Co1 Cu3 Ga4 Y2 (P-4m2)
functional: r2SCAN meta-GGA
relative change in magnetic moment per unit volumetric strain, (dM/M)/(dV/V): 0.87
bulk modulus B: 104 GPa

Bi1 O6 Sr3 (R-3)
functional: r2SCAN meta-GGA
relative change in magnetic moment per unit volumetric strain, (dM/M)/(dV/V): 0.16
bulk modulus B: 80.1 GPa

Ir1 Ni4 Sc1 (F-43m)
functional: r2SCAN meta-GGA
relative change in magnetic moment per unit volumetric strain, (dM/M)/(dV/V): 1.33
bulk modulus B: 204 GPa

VFeAl12 (Amm2)
functional: r2SCAN meta-GGA
relative change in magnetic moment per unit volumetric strain, (dM/M)/(dV/V): 11.6
bulk modulus B: 105 GPa

Ca3 Ge2 La1 (Pmc2₁)
functional: r2SCAN meta-GGA
relative change in magnetic moment per unit volumetric strain, (dM/M)/(dV/V): 0.87
bulk modulus B: 42.0 GPa

Rh1 Te4 Ti2 (C2/m)
functional: r2SCAN meta-GGA
relative change in magnetic moment per unit volumetric strain, (dM/M)/(dV/V): 3.70
bulk modulus B: 65.1 GPa

Sb2 Sc5 (Cmcm)
functional: r2SCAN meta-GGA
relative change in magnetic moment per unit volumetric strain, (dM/M)/(dV/V): 2.36
bulk modulus B: 71.9 GPa

La6 Pd1 Sb2 (P-62m)
functional: r²SCAN+rVV10
relative change in magnetic moment per unit volumetric strain, (dM/M)/(dV/V): 3.51
bulk modulus B: 47.6 GPa